Calculated properties

When the Pt(110)/wz-AlN(0001)/Pt(110) heterostructure under short-circuit conditions (film: 8 cation layers, single domain, electrodes: FCC Pt strained to film, interfaces: abrupt, layer numbering: ascending in the direction of P) is calculated with r2SCAN+rVV10 (remark: not checked against measurements; an electrode reconstructed), the cation–anion polar displacement along the film normal in cation plane 1 is 0.52 Å, the cation–anion polar displacement along the film normal in cation plane 2 is 0.58 Å, the cation–anion polar displacement along the film normal in cation plane 3 is 0.58 Å, the cation–anion polar displacement along the film normal in cation plane 4 is 0.58 Å, the cation–anion polar displacement along the film normal in cation plane 5 is 0.59 Å and the cation–anion polar displacement along the film normal in cation plane 6 is 0.59 Å.
When a wurtzite-structured Al0.67Sc0.33N(0001) thin film with ruthenium (0001) top and bottom electrodes shorted together (6 cation planes thick, ordered alloy with zigzag chains of the rarer cation, hcp Ru strained to fit the film, abrupt single-domain model, planes counted from the interface that the polarization points away from) is calculated with r2SCAN+rVV10 (remark: not checked against measurements), the cation–anion polar displacement along the film normal in cation plane 1 is 0.51 Å, the cation–anion polar displacement along the film normal in cation plane 2 is 0.51 Å, the cation–anion polar displacement along the film normal in cation plane 3 is 0.52 Å, the cation–anion polar displacement along the film normal in cation plane 4 is 0.52 Å, the cation–anion polar displacement along the film normal in cation plane 5 is 0.51 Å and the cation–anion polar displacement along the film normal in cation plane 6 is 0.56 Å.
When a shorted capacitor of polar (Pca21) Hf0.5Zr0.5O2 (111) between Ru(0001) electrodes (6 cation planes thick, ordered alloy, hcp Ru strained to fit the film, abrupt single-domain model, polarization counted from cubic fluorite, with 1 O removed for each outermost cation at its top interface, polarized toward the top interface, planes counted from the interface that the polarization points away from) is calculated with r2SCAN+rVV10 (remark: not checked against measurements), the cation–anion polar displacement along the film normal in cation plane 1 is 0.13 Å, the cation–anion polar displacement along the film normal in cation plane 2 is 0.16 Å, the cation–anion polar displacement along the film normal in cation plane 3 is 0.15 Å, the cation–anion polar displacement along the film normal in cation plane 4 is 0.15 Å and the cation–anion polar displacement along the film normal in cation plane 5 is 0.14 Å.
We ran r2SCAN+rVV10 on a T-phase (P4mm) PbTiO3 (001) layer between two grounded Ag (001) contacts (17 cation planes thick, ending in PbO, fcc Ag strained to fit the film, abrupt single-domain model, planes counted from the interface that the polarization points away from) (remark: not checked against measurements; the electrode is strained by up to 5.0%) and found that its cation–anion polar displacement along the film normal in cation plane 1 is 0.32 Å, its cation–anion polar displacement along the film normal in cation plane 2 is 0.17 Å, its cation–anion polar displacement along the film normal in cation plane 3 is 0.31 Å, its cation–anion polar displacement along the film normal in cation plane 4 is 0.22 Å, its cation–anion polar displacement along the film normal in cation plane 5 is 0.29 Å and its cation–anion polar displacement along the film normal in cation plane 6 is 0.23 Å.
When a (001)-oriented ferroelectric KNbO3 film (P4mm) sandwiched between short-circuited TiC(001) electrodes (16 cation planes thick, ending in NbO2 below and KO above, rock-salt TiC strained to fit the film, abrupt single-domain model, polarized toward the top interface, planes counted from the interface that the polarization points away from) is calculated with r2SCAN+rVV10 (remark: not checked against measurements; the electrode is strained by up to 8.1%), the cation–anion polar displacement along the film normal in cation plane 1 is 0.14 Å, the cation–anion polar displacement along the film normal in cation plane 2 is 0.07 Å, the cation–anion polar displacement along the film normal in cation plane 3 is 0.12 Å, the cation–anion polar displacement along the film normal in cation plane 4 is 0.07 Å, the cation–anion polar displacement along the film normal in cation plane 5 is 0.12 Å and the cation–anion polar displacement along the film normal in cation plane 6 is 0.07 Å.